DFT results

compound & case & theory & remark & QCC C_Q for In-115 [MHz] & quadrupolar asymmetry parameter η_Q \\
\hline
amorphous In-Zn-O with In:Zn = 1:2 & In atom (with a share of the trapped electrons; neighbours O at 2.16, 2.21, 2.24 and 2.25 Å; nearest metal Zn at 2.88 Å; 3.12 Å from the defect) at interstitial H (charge -1; as a hydroxyl; nearest metals Zn at 2.4 Å, Zn at 2.4 Å, In at 2.6 Å, In at 2.7 Å and Zn at 2.7 Å) & HSE06 on r2SCAN geometries & such values missed their lab check, which had only other elements; a learned potential made the glass; it may ionize in a larger cell; metals trap two of the electrons, and in HSE06 such forms are almost never as stable as charge +1; includes a lasting rearrangement of the glass; the sign means little, as η is near 1 & 266 & 0.85 \\